First-principles data

| Compound | Theory | Remark | Result |
|---|---|---|---|
| lone Re ad-atom on Rh(100) | transition-state theory on PBEsol with r2SCAN+rVV10's prefactor | the same calculation in r2SCAN+rVV10 missed its lab check on barriers; the adatom is metastable, as it's lower once it enters or rearranges the surface | rate per path of hopping in the easiest direction (25 °C) 8.8e-16 s⁻¹; rate per path of hopping in the easiest direction (100 °C) 3e-10 s⁻¹; rate per path of hopping in the easiest direction (250 °C) 0.00061 s⁻¹; rate per path of hopping in the easiest direction (400 °C) 1.9 s⁻¹ |
| a single Co adatom on Mo(110) with Ru in a quarter of its top layer | transition-state theory on r2SCAN+rVV10 | not checked against measurements; functionals disagree on its spin; the added element's arrangement is assumed | rate per path of hopping in the easiest direction (25 °C) 500 s⁻¹; rate per path of hopping in the easiest direction (100 °C) 47000 s⁻¹; rate per path of hopping in the easiest direction (250 °C) 8.5e+06 s⁻¹; rate per path of hopping in the easiest direction (400 °C) 1.5e+08 s⁻¹ |
| isolated W atom adsorbed on the basal plane of single-layer 1T-HfSe2 | transition-state theory on rev-vdW-DF2 | the same calculation in r2SCAN+rVV10 missed its lab check on barriers; the prefactor is assumed, and may be tenfold off | rate per path of hopping in the easiest direction (25 °C) 0.00046 s⁻¹; rate per path of hopping in the easiest direction (100 °C) 1.0 s⁻¹; rate per path of hopping in the easiest direction (250 °C) 7000 s⁻¹; rate per path of hopping in the easiest direction (400 °C) 1e+06 s⁻¹ |
| isolated Zn atom adsorbed on the basal plane of single-layer 1T-PtSe2 | transition-state theory on PBEsol with r2SCAN+rVV10's prefactor | the same calculation in r2SCAN+rVV10 missed its lab check on barriers; only a scale, as the barrier is under 3 kT | rate per path of hopping in the easiest direction (400 °C) 4.5e+11 s⁻¹ |